Calculations on Hf2VPtSi4 (space group Pm) with r²SCAN yield a lattice parameter along the a axis of 5.084 angstrom, a b-axis length of 3.602 angstrom, a c lattice constant of 6.976 angstrom, a density ρ of 9.318 g/cm³, an average nearest-neighbor distance of 2.488 angstrom and a cell angle beta (conventional cell) of 93.65 deg.

Calculations on indium gallium aluminum phosphide (In2Ga2AlP5) (space group R3m) (biaxial ε∥ = -3.6%, (0001) plane) with PET-OMat-S (machine-learned potential) yield a total energy per atom referenced to zero strain of 29.44 meV per atom and a direction-averaged in-plane stress σip (positive for tension) of -5.991 GPa.